Computed values

diamond (C), O(C) center, neutral defect with 2 unpaired electrons; PBEsol (partly with r2SCAN force constants) + T-matrix (remark: not checked against measurements; leaves out scattering by the defect's spin or reorientation; from a small supercell, whose images affect the defect strongly); resonant frequency of phonon–defect scattering 12 THz